With r2SCAN, we obtain for a Zn atom (bonded to 4 O; 2.41 Å from the defect) at interstitial H (charge -1; as a hydroxyl; nearest metals Ga at 2.3 Å, Zn at 2.4 Å, In at 2.6 Å, Zn at 2.9 Å and In at 3.0 Å) in amorphous InGaZnO4 of low density (4.75 g/cm³) (remark: not checked against measurements; a learned potential made the glass; metals trap two of the electrons, and in HSE06 such forms are almost never as stable as charge +1; without the cell's charged background, about 0.2 eV higher per unit of positive charge; with the core hole its sign may differ) a ΔEB(Zn 1s, initial state) with respect to the pristine-film Zn average of -0.13 eV and a ΔEB(Zn 1s, initial state) with respect to the same site in the defect-free cell of 0.05 eV.